Computed values

According to rVV10, monoclinic Bi3SbS3Te3 [Pm, #6] ([010] axis strained uniaxially by -0.8%) has an energy relative to the unstrained cell of 0.370 meV/atom and a uniaxial stress, positive in tension of -0.480 GPa.
At the GFN1-xTB (tight binding) level, fcc copper (sheared by +1.8% between the [001] and [110] axes) shows an energy relative to the unstrained cell of 0.459 meV/atom and a shear stress of 0.559 GPa.
At the rMS-RPBEl level, monoclinic Sr2ZrTiO6 [C2/m, #12] (-0.8% equibiaxial strain in (001)) shows an energy relative to the unstrained cell of 1.759 meV/atom and a mean in-plane stress, positive in tension of -2.365 GPa.
At the GGA-PBEsol level, trigonal SrZn2F6 [P-31m, #162] ([1-100] axis strained uniaxially by +1%) shows an energy relative to the unstrained cell of 0.255 meV/atom and a uniaxial stress, positive in tension of 0.581 GPa.